DFT results

When interstitial indium diffusion in rutile TiO2 (+3 charge state) is calculated with HSE06 hybrid DFT (remark: In r2SCAN a form with the displaced host atom further from the guest, or the host further rearranged, lies up to 0.5 eV below the lowest compact form; The two barriers count from different forms, which explains most of their difference), the migration energy (Em) for three-dimensional transport is 1.65 eV. When interstitial tungsten diffusion in monoclinic HfO2 (+2 charge state) is calculated with r2SCAN meta-GGA (remark: only the highest hops were relaxed with spin polarisation; At the saddle of hop 4 the triplet is lower still, by 0.07 eV, so the defect may change its spin there; If the spin changes on the way, to 2 unpaired electrons, the barrier in r2SCAN could be as low as 2.65 eV), the migration energy barrier E_mig (for transport at least along [1 0 1]) is 2.92 eV. We ran r2SCAN meta-GGA on migration of the F_O–V_O pair in rhombohedral LaAlO3 (+1 charge state) (remark: only the highest hops were relaxed with spin polarisation) and found that its migration energy barrier E_mig (for transport at least along [0 1 0]) is 2.92 eV. When interstitial beryllium diffusion in hexagonal La2O3 (+2 charge state) is calculated with HSE06 hybrid DFT, the (0 0 1) in-plane migration barrier is 0.73 eV. When interstitial lanthanum diffusion in rock salt MgO (+3 charge state) is calculated with HSE06 hybrid DFT (remark: The forms with the most distant displaced atom had only the larger supercell's lighter search, so a lower path is likelier than usual; Form A was met only in that search, so a lower form is likelier than usual too; In r2SCAN a form with the displaced Mg atom 7.5 Å from the guest lies within 0.3 eV of form A, so the defect may break up before it travels), the migration energy (Em) for three-dimensional transport is 3.92 eV. We ran HSE06 hybrid DFT on migration of the S_N–V_N pair in orthorhombic Si2N2O (+2 charge state) (remark: r2SCAN's barrier changed by -0.34 eV from the smaller supercell to the larger, so it may not be converged in the cell's size; Of the many placings with an O atom on a site of N, only 15 close ones were among the starts) and found that its [0 0 1] migration barrier is 5.36 eV and its highest solute-jump saddle-point energy Esp is 4.75 eV. We ran r2SCAN meta-GGA on migration of the C_O–V_O pair in zircon-type HfSiO4 (-2 charge state) (remark: only the highest hops were relaxed with spin polarisation) and found that its migration energy barrier E_mig (for transport at least along [0 1 0]) is 3.79 eV.